Computed values

the krypton–niobium neutral-atom pair in isolation (most stable electronic state found, E = 0 for the dissociated atoms) was studied in scalar-relativistic MP2 (remark: not checked against measurements), where its interatomic potential at 1.5 Å equals 27.23 eV, its interatomic potential at 1.6 Å equals 18.52 eV, its interatomic potential at 1.8 Å equals 8.454 eV, its interatomic potential at 2 Å equals 3.576 eV, its interatomic potential at 2.2 Å equals 1.371 eV and its interatomic potential at 2.4 Å equals 0.439 eV. an isolated pair of neutral V and Ag atoms (lowest electronic state found, relative to the separate atoms) was studied in scalar-relativistic ωB97M-V (remark: not checked against measurements), where its interatomic potential at 0.25 Å equals 11028.4 eV, its interatomic potential at 0.3 Å equals 7167.0 eV, its interatomic potential at 0.35 Å equals 4815.6 eV, its interatomic potential at 0.4 Å equals 3365.7 eV, its interatomic potential at 0.45 Å equals 2421.8 eV and its interatomic potential at 0.5 Å equals 1790.5 eV. Within scalar-relativistic MP2, the manganese–molybdenum neutral-atom pair in isolation (most stable electronic state found, E = 0 for the dissociated atoms) (remark: not checked against measurements) is found to have an interatomic potential at 0.3 Å of 7013.9 eV, an interatomic potential at 0.35 Å of 4675.4 eV, an interatomic potential at 0.4 Å of 3256.7 eV, an interatomic potential at 0.45 Å of 2335.0 eV, an interatomic potential at 0.5 Å of 1707.8 eV and an interatomic potential at 0.6 Å of 962.5 eV. Within scalar-relativistic Hartree-Fock, the cadmium–antimony neutral-atom pair in isolation (most stable electronic state found, E = 0 for the dissociated atoms) (remark: not checked against measurements) is found to have an interatomic potential at 1.4 Å of 52.25 eV, an interatomic potential at 1.5 Å of 35.01 eV, an interatomic potential at 1.6 Å of 23.79 eV, an interatomic potential at 1.8 Å of 11.38 eV, an interatomic potential at 2 Å of 5.680 eV and an interatomic potential at 2.2 Å of 2.738 eV. Within scalar-relativistic CCSD(T), the palladium–barium neutral-atom pair in isolation (most stable electronic state found, E = 0 for the dissociated atoms) (remark: not checked against measurements; less sure, as one determinant describes the pair poorly) is found to have an interatomic potential at 0.8 Å of 702.0 eV. the rubidium–tungsten neutral-atom pair in isolation (most stable electronic state found, E = 0 for the dissociated atoms) was studied in scalar-relativistic CCSD(T) (remark: not checked against measurements; lacks spin-orbit coupling, which matters here; less sure, as one determinant describes the pair poorly), where its interatomic potential at 2.4 Å equals 0.305 eV, its interatomic potential at 2.6 Å equals -0.437 eV and its interatomic potential at 2.8 Å equals -0.876 eV. Within scalar-relativistic PBE0, the neon–magnesium neutral-atom pair in isolation (most stable electronic state found, E = 0 for the dissociated atoms) (remark: not checked against measurements) is found to have an interatomic potential at 1.4 Å of 4.987 eV, an interatomic potential at 1.5 Å of 3.344 eV, an interatomic potential at 1.6 Å of 2.331 eV, an interatomic potential at 1.8 Å of 1.267 eV, an interatomic potential at 2 Å of 0.768 eV and an interatomic potential at 2.2 Å of 0.487 eV. Within scalar-relativistic MP2, an isolated pair of neutral Ti and In atoms (lowest electronic state found, relative to the separate atoms) (remark: not checked against measurements) is found to have an interatomic potential at 0.7 Å of 587.1 eV, an interatomic potential at 0.8 Å of 354.9 eV, an interatomic potential at 0.9 Å of 225.8 eV, an interatomic potential at 1 Å of 148.9 eV, an interatomic potential at 1.1 Å of 99.76 eV and an interatomic potential at 1.2 Å of 67.22 eV.